Computed values

Calculations on Ni5PdIn2 (space group I4/mmm) with r2SCAN-L yield a net spin moment of 0.19 Bohr magnetons per atom. Calculations on tetragonal BaLuFe2O5 (space group P4/mmm, #123) with HSE06 yield a net spin moment of 1.00 Bohr magnetons per atom. With PBEsol, we obtain for AlB2-type manganese diboride (remark: not the ground state) a net spin moment of 0.57 Bohr magnetons per atom. Measurements on MnB2 (P6/mmm) find a saturation moment per atom of 0.0833 μB (AlB2 type, bulk magnetic measurements). With optB86b-vdW, we obtain for orthorhombic Hf2ZrVN4 (space group Pmmm, #47) a net spin moment of 0.00 Bohr magnetons per atom. With HSE06, we obtain for CrPt2Al4 (space group R-3m) a net spin moment of 0.00 Bohr magnetons per atom. With HSE06, we obtain for monoclinic Pt10CuNi (space group P2/m, #10) a net spin moment of 0.21 Bohr magnetons per atom. Calculations on tetragonal ZrTa2Fe3 (space group P4/mmm, #123) with r²SCAN yield a net spin moment of 0.38 Bohr magnetons per atom. Calculations on tetragonal uranium diarsenide (space group P4/nmm, #129) with PBEsol yield a net spin moment of 0.44 Bohr magnetons per atom. With r²SCAN, we obtain for monoclinic Fe2Li6CuAg (space group Cm, #8) (using the Fe2Pd6CuAg cell parameters) a net spin moment of 0.53 Bohr magnetons per atom. With AM05, we obtain for monoclinic CoNi2Cu5 (space group C2/m, #12) a net spin moment of 0.29 Bohr magnetons per atom. Calculations on Ti4Ir2Co (space group R-3m) with r²SCAN yield a net spin moment of 0.15 Bohr magnetons per atom. With HSEsol, we obtain for orthorhombic Eu2PtCuAl4 (space group Amm2, #38) a net spin moment of 1.82 Bohr magnetons per atom. Calculations on rhombohedral Co5PdNi2 (space group R3m, #160) with SOGGA yield a net spin moment of 1.23 Bohr magnetons per atom. Calculations on tetragonal DyCuOSe (space group P4/nmm, #129) (ε_biax = -0.75% in the (100) plane) with mBEEF yield a net spin moment of 1.24 Bohr magnetons per atom. Calculations on HfCrRuAl (space group F-43m) (+2.4% biaxial strain in the (111) plane, other dimensions held) with r2SCANh yield a net spin moment of 0.75 Bohr magnetons per atom. Calculations on RbReO3Cl (space group P21/m) with LDA yield a net spin moment of 0.00 Bohr magnetons per atom.